{"formula": "monoclinic Se2 Te1", "sg": "No. 5", "xc": "DD-RSH-CAM", "theoretical E_gap [eV]": 1.04}
{"formula": "rhombohedral Ga2 N1 P1", "sg": "No. 160", "case": "under biaxial strain of -1.5% in the (0001) plane", "xc": "HISS", "theoretical E_gap [eV]": 0.00}
{"formula": "tetragonal ordered CuIn0.5Al0.5S2", "sg": "No. 121", "xc": "TASK", "theoretical E_gap [eV]": 1.43}
{"formula": "ceria (CeO2)", "case": "ε_[001] = -1.5%, uniaxial", "lab value": "unstrained CeO2 (Fm-3m): band gap = 3.2 eV (bulk)", "xc": "DFT (r2SCAN)", "theoretical E_gap [eV]": 2.15}